Calculated properties

Q: What does r2SCAN+rVV10 give for a short-circuited Rh(111)/Hf$_{0.5}$Zr$_{0.5}$O$_2$(111)/Rh(111) capacitor with the film in the ferroelectric Pca2_1 phase (6 cation planes thick, ordered alloy, fcc Rh strained to fit the film, abrupt single-domain model, polarization counted from cubic fluorite, with 1/2 H added for each outermost cation at its top interface, polarized away from the top interface, planes counted from the interface that the polarization points away from) (remark: not checked against measurements)?
A: The DOS at the Fermi level in cation layer 1 is 0.034 per eV per cation, the DOS at the Fermi level in cation layer 2 is 0.0019 per eV per cation, the DOS at the Fermi level in cation layer 3 is 0.00012 per eV per cation, the DOS at the Fermi level in cation layer 4 is 0.00019 per eV per cation, the DOS at the Fermi level in cation layer 5 is 0.0038 per eV per cation and the DOS at the Fermi level in cation layer 6 is 0.068 per eV per cation.